DFT results

Calculations on FeIr₆V (space group P4/mmm, tetragonal) with r2SCAN yield a mean atoms-in-molecules (AIM) charge on V of 1.42 e, a mean atoms-in-molecules (AIM) charge on Fe of 0.91 e and a mean atoms-in-molecules (AIM) charge on Ir of -0.39 e.

With r2SCAN, we obtain for B₆NbTa₄ (space group Cmmm, orthorhombic) a minimum B–B interatomic distance of 1.81 Å, a d_NN(Ta–B) of 2.36 Å and a d_NN(Nb–B) of 2.45 Å.

With r²SCAN+rVV10, we obtain for Ce₃I₃Tc (space group P2₁/m, monoclinic) a density of states at the Fermi energy including spin-orbit interaction of 0.69 per eV per atom.

With r2SCAN, we obtain for Au₃Co₂Zr₃ (space group P6̄2m, hexagonal) a magnetization M of 0.00 μB per atom.

Calculations on Ca2Ag4Zn3Ga (space group P-4m2) with r2SCAN yield a d_NN(Ag–Zn) of 2.54 Å, a d_NN(Ag–Ga) of 2.64 Å and a d_NN(Ca–Ag) of 3.23 Å.

Calculations on ScY₂Zn₂ (space group Immm, orthorhombic) with r2SCAN yield a ΔH_f of -0.25 eV atom⁻¹.

With r²SCAN+U shifted to the HSE06 gap, we obtain for CeGe₄Mn₂O₁₂ (space group P4/nbm, tetragonal) a refractive index at 589 nm (E ⊥ c) of 1.69 and a RI at 589 nm (along c) of 1.64.

With r²SCAN shifted to the HSE06 gap, we obtain for RbCuC2 (space group P4/mmm) a n_∞ of 1.87, an ion-clamped dielectric constant of 3.51, a 589 nm refractive index of 2.00, a long-wavelength refractive-index anisotropy of 0.625, a birefringence Δn at 589 nm of 0.824 and an optical absorption edge at 1 μm⁻¹ (direct transitions only) of 3.11 eV.

With r2SCAN, we obtain for Mo₆NiTe₈ (space group P1, triclinic) a density of states at the Fermi level of 0.23 per eV per atom.

With r2SCAN, we obtain for AgIr₃Y₄ (space group P4/mmm, tetragonal) a shear modulus G of 33.3 GPa, a Young's modulus of 91.5 GPa, a Poisson's ratio of 0.37, a D_calc of 10.4 g cm⁻³, a bulk modulus B of 119 GPa and a universal anisotropy of 0.92.

Calculations on MnPdAuIn (space group F-43m) with r2SCAN yield a real part ε_1 of the complex permittivity for 633 nm light of -9.3 and an ε″(633 nm) of 4.3.

Calculations on Cu₂Pd₄Zr₃ (space group C2/m, monoclinic) with r2SCAN yield an unscreened plasma energy of the conduction electrons of 3.19 eV, a minimum unscreened plasma energy over polarizations of 2.49 eV, a lowest plasmon energy ħω_pl of 11.56 eV, a solar absorptance of an opaque sample of 50 %, a fraction of daylight transmitted by a 10-nm-thick film of 24 % and a width of the hyperbolic frequency range of 0.00 eV.

With r2SCAN, we obtain for C₂Nb₄SSb (space group P6̄m2, hexagonal) an unscreened plasma energy of the conduction electrons of 4.60 eV, a minimum unscreened plasma energy over polarizations of 3.81 eV, a lowest plasmon energy ħω_pl of 21.37 eV, a −Re(ε)/Im(ε) at a wavelength of 633 nm of 0.42, a solar absorptance of an opaque sample of 37 % and a fraction of daylight transmitted by a 10-nm-thick film of 26 %.

Calculations on CaIr₂TiZr (space group I4̄m2, tetragonal) with r2SCAN yield an abs. cross section per particle volume (small sphere in water, 400–700 nm) of 14 μm²/μm³ and an abs. cross section per particle volume (small sphere in water, 700–1350 nm) of 7.2 μm²/μm³.

With r2SCAN, we obtain for Si₃Y₂ (space group Imm2, orthorhombic) a CIE L* of 75, an a* of 1, a CIELAB b* (+ yellow, − blue) of 1 and a chroma in the CIE L*a*b* colour space of 2.

Calculations on AgCl₂K₅O₂ (space group Cmmm, orthorhombic) with r²SCAN+rVV10 yield an atomic volume of 24.6 Å³/atom.